{"formula": "Ga2O3", "sg": "C2/m", "case": "In migration by the interstitial mechanism, β-phase, charge +3", "xc": "DFT-HSE06", "remark": "In r2SCAN a form with the displaced host atom further from the guest, or the host further rearranged, lies up to 0.2 eV below the lowest compact form", "ΔE_m ([0 1 0] direction) [eV]": 0.98}
{"formula": "SrCoZn₂Ga", "sg": "P4/mmm", "case": "(100) surface plane, top layer CoZnGa, then SrZn and, on the other side, top layer SrZn, then CoZnGa", "xc": "DFT-r2SCAN", "avg. surface energy γ_s [J/m²]": 1.12, "directionally averaged mean tensile surface stress f [N/m]": 1.7}